Simulation summary

According to r²SCAN, a Lu atom occupying a Sc lattice site in L21 ScCu2Ga (site fraction 1/8) has a substitution energy of 0.2 eV.
At the r²SCAN level, a K atom occupying a Sr lattice site in strontium orthostannate (No. 138) (site fraction 1/8) shows a substitution energy of 4.9 eV.
According to HSE06, a Nb atom occupying a Rh lattice site in WRh3 (No. 194) (site fraction 1/18) has a substitution energy of 0.5 eV.
According to r²SCAN, a Ge atom occupying a Ta lattice site in potassium tantalate (No. 12) (site fraction 1/6) has a substitution energy of 7.0 eV.
According to WC, a Sb atom occupying a Pb lattice site in PbSn2S3 (No. 164) (site fraction 1/4) (remark: doubtful: it includes the strain energy of another functional's geometry) has a substitution energy of 1.3 eV.
According to r2SCAN+rVV10, a Ta atom occupying a Sn lattice site in stannite Cu2HgSnSe4 (No. 121) (site fraction 1/4) (remark: doubtful: it includes the strain energy of another functional's geometry) has a substitution energy of 0.0 eV.
According to MACE-MPA-0 (machine-learned potential), a Ga atom occupying a Zn lattice site in ordered Cs0.5Rb1.5ZnSn (No. 6) (site fraction 1/8) (remark: doubtful: it relaxed to a cell whose proportions differ from the given one's by over 8%) has a substitution energy of -0.1 eV.
At the r²SCAN level, a Sn atom occupying a Sb lattice site (site 2 of 3) in ordered InAs0.4Sb0.6 (No. 8) (site fraction 1/9) shows a substitution energy of 0.9 eV.
At the TPSS level, a Nb atom occupying a W lattice site in WAl5 (No. 182) (site fraction 1/6) (remark: doubtful: it includes the strain energy of another functional's geometry) shows a substitution energy of -0.6 eV.
At the GGA-PBEsol level, a Sc atom occupying a Nb lattice site in fergusonite yttrium niobate (No. 15) (site fraction 1/4) shows a substitution energy of 3.6 eV.
At the optB88-vdW level, a W atom occupying a Sc lattice site in scandium monosulfide (No. 194) (site fraction 1/18) (remark: doubtful: it includes the strain energy of another functional's geometry) shows a substitution energy of 4.3 eV.
According to vdW-DF-cx, a Zn atom occupying a Ga lattice site (site 4 of 9) in Ir2Ga9 (No. 7) (site fraction 1/36) (remark: doubtful: it includes the strain energy of another functional's geometry) has a substitution energy of 0.1 eV.
According to GGA-PBEsol, a Se atom occupying an O lattice site (site 1 of 3) in bismuth orthoborate (No. 14) (site fraction 1/24) has a substitution energy of 4.0 eV.
At the r²SCAN level, Si substituting for In in InAl5N5As (P3m1) (1 in 4) shows a substitution energy of -2.7 eV.
According to GGA-PBEsol, a P atom occupying a S lattice site (next to 4 Zn) in MgZn5S3Te3 (No. 156) (site fraction 1/9) has a substitution energy of 1.7 eV.
At the r²SCAN level, a Pd atom occupying a Ni lattice site (next to 12 Ni) in Fe3Ni13 (No. 187) (site fraction 1/39) (remark: doubtful: it includes the strain energy of another functional's geometry) shows a substitution energy of 0.2 eV.
According to r²SCAN, Na substituting for Pt in PtIn2 (Fm-3m) (1 in 8) has a substitution energy of 2.8 eV.
According to r2SCAN+SOC, a Se atom occupying a Te lattice site in La5InTe4 (No. 87) (site fraction 1/16) (remark: doubtful: it includes the strain energy of another functional's geometry) has a substitution energy of -0.6 eV.
At the r²SCAN level, a Ta atom occupying a Np lattice site in NpSi3 (No. 123) (site fraction 1/8) shows a substitution energy of 2.7 eV.
According to GGA-PBEsol, a F atom occupying an O lattice site (next to 1 H and 1 P) in ferroelectric rubidium dihydrogen phosphate (site fraction 1/16) has a substitution energy of 3.0 eV.
At the GGA-PBEsol level, an In atom occupying a Cd lattice site (site 7 of 8) in ordered CdS0.125Se0.875 (No. 156) (site fraction 1/24) shows a substitution energy of 0.7 eV.
At the PET-MAD-S 1.6 (machine-learned potential) level, a Re atom occupying a W lattice site (next to 8 V and 6 W) in TaV2W3 (No. 123) (site fraction 1/12) shows a substitution energy of -0.6 eV.
At the GGA-PBEsol level, a Si atom occupying a Nb lattice site in rock-salt niobium carbide (site fraction 1/16) shows a substitution energy of 3.5 eV.
According to SevenNet-0 (machine-learned potential), a Ni atom occupying a Pt lattice site (site 2 of 2) in Pt3AuZn4 (No. 123) (site fraction 1/12) has a substitution energy of 0.5 eV.